DFT results

When AlGa2P3 (11-20) (space group P3m1) (5.7 Å film) is calculated with PET-MAD-S 1.6 (machine-learned potential), the E_surf is 1.0 J m-2.

When the (001) surface of NbV2Si6 (space group C222) (19.3 Å film) is calculated with PET-OMAD-S (machine-learned potential), the E_surf is 2.2 J m-2.

We ran LAK on the (10-10) surface of BaCP2 (space group R-3m) (9.0 Å film) (remark: doubtful: it includes the strain energy of another functional's geometry) and found that its E_surf is 0.1 J m-2.

In experiments on the (110) surface of InP (F-43m), the surface energy is 0.86 J/m² (single crystal, (110) face, indentation bend fracture). We ran PW91 on zincblende indium(III) phosphide (110) (space group F-43m) (10.4 Å film) (remark: doubtful: it includes the strain energy of another functional's geometry) and found that its E_surf is 0.6 J m-2.